With PET-MAD-S 1.6 (machine-learned potential), we obtain for ordered Sc0.5Al0.5N (space group P3m1) a κ_l,avg (300 K) of 64.75 W/(m K), a lattice contribution to the thermal conductivity normal to the c axis at 300 K of 70.63 W/(m K), a c-axis component of the lattice thermal conductivity tensor at 300 K of 52.98 W/(m K) and an isotropic average of the lattice thermal conductivity tensor at 300 K in the absence of isotopic disorder of 64.78 W/(m K).

Calculations on hafnium germanate (space group P-421m) with r2SCAN meta-GGA (remark: doubtful: two programs disagree under PBEsol) yield a κ_l,avg (300 K) of 10.31 W/(m K), a lattice contribution to the thermal conductivity normal to the c axis at 300 K of 9.536 W/(m K), a c-axis component of the lattice thermal conductivity tensor at 300 K of 11.86 W/(m K) and an isotropic average of the lattice thermal conductivity tensor at 300 K in the absence of isotopic disorder of 10.40 W/(m K).